Within r²SCAN+U shifted to the HSE06 gap, FeMo4O15Sr5 (P1) is found to have a refractive index n for 589 nm light polarised at 34° to the c axis of 2.01, a refractive index at 589 nm in a direction 8° from the a axis of 2.79 and an index of refraction at 40° to the b-axis for a wavelength of 589 nm of 3.26.
Rb3Ca2UO6 (C2/m) was studied in r²SCAN+U shifted to the HSE06 gap, where its refractive index n for 589 nm light polarised normal to (001) equals 1.82, its refractive index at 589 nm for light polarized along b equals 1.87 and its refractive index at 589 nm for light polarized along a equals 1.87.
CrO6ScV2 (P1) was studied in r²SCAN+U shifted to the HSE06 gap, where its refractive index at 589 nm in a direction 56° from the a axis equals 2.29, its refractive index n for 589 nm light polarised at 23° to the c axis equals 2.32 and its index of refraction at 28° to the b-axis for a wavelength of 589 nm equals 2.40.
Within r²SCAN+rVV10 shifted to the HSE06 gap, BiK4Na2Sb (P-6m2) is found to have a refractive index for 589 nm light polarised normal to the c axis of 3.53 and a refractive index along the c axis at 589 nm of 3.27.